Simulation summary

Crystal & Space group & System & Theory & Remark & Result & experiment \\
\hline
LaPd4AlIn & I-4m2 & - & DFT-LDA & doubtful: it includes the strain energy of another functional's geometry & enthalpy of mixing ΔH_mix from the I4/mmm end members LaPd4In2 and LaPd4Al2 10.3 meV atom⁻¹ & - \\
alpha-vanadium(V) oxide (100) & Pmmn, #59 & 8.8 Å slab & GGA-PBEsol & - & E_vac − E_CBM 5.74 eV & V2O5 (Pmmn): electron affinity = 6.46 eV \\
Cd2Hg3S3Se2 & Imm2 & - & r2SCAN meta-GGA & - & formation energy from the elements -0.45 eV atom⁻¹ & - \\
CeOBiS2 & P4/nmm, #129 & - & HSE06 hybrid DFT & - & total magnetic moment per atom 0.18 Bohr magnetons per atom & - \\
Au5Zn2Ga2 & - & (001)-oriented film, ~10 Å thick, indexed on the ordered crystal's axes, outermost Au replaced by Cu & HSE06 hybrid DFT & - & calculated band gap 0.00 eV & - \\
Ta2WS5Se & Cm, #8 & 2D slab, number of layers: 2 & r2SCAN+rVV10 & - & density of states N(E) averaged over approximately E_F ± 0.2 eV 0.540 states/eV per atom & - \\
A15 triniobium aluminide & Pm-3n, #223 & gold dopant on a niobium site (AuNb), on 1 of 24 sublattice sites & GGA-PBEsol & - & density of states N(E) averaged over approximately E_F ± 0.4 eV 1.044 states/eV per atom & - \\
Sr2PtZn7 & P-4m2 & neutral Pt-on-Zn antisite (site 1 of 5), 30-atom cell & r2SCAN meta-GGA & - & density of states N(E) averaged over approximately E_F ± 0.4 eV 0.424 states/eV per atom & - \\
Pb5S3Se2 (110) & C2/m, #12 & 8.0 Å slab & PET-OMat-S (machine-learned potential) & - & surface energy per unit area 0.32 J m⁻² & - \\
PtNi2Ga (100) & I-4m2, #119 & 3.7 Å slab & HISS & - & density of states N(E) averaged over approximately E_F ± 0.2 eV 0.464 states/eV per atom & - \\
Ti4IrAu (110) & P4/mmm, #123 & 8.6 Å slab & HSEsol & - & calculated band gap 0.00 eV & - \\
GeSiO4 (010) & Cmmm, #65 & 6.1 Å slab & HSE06 hybrid DFT & - & surface energy per unit area 0.86 J m⁻² & - \\
SrPdCuAsSb (100) & P4/nmm, #129 & 9.0 Å slab & r2SCAN meta-GGA & - & avg. NN distance r_NN 2.684 Å; height difference between the highest and lowest nuclei in the film 7.268 Å; separation of the closest pair of atoms 2.472 Å & - \\
Ba2CuO2F2 & I4/mmm, #139 & neutral barium-on-copper antisite defect (BaCu), calculated in a cell of 35 atoms & r2SCAN+SOC & - & density of states N(E) averaged over approximately E_F ± 0.4 eV 0.086 states/eV per atom & - \\
AuAl (100) & Pnma, #62 & 15.5 Å slab & r2SCAN meta-GGA & - & surface energy per unit area 1.19 J m⁻² & - \\
YPdGe2 & C2/m, #12 & gold dopant on a palladium site (AuPd), on 1 of 8 sublattice sites & r2SCAN meta-GGA & doubtful: a label or description may not fit the structure that was computed & average bond length at the dopant site (5 nearest neighbors) 2.669 Å & - \\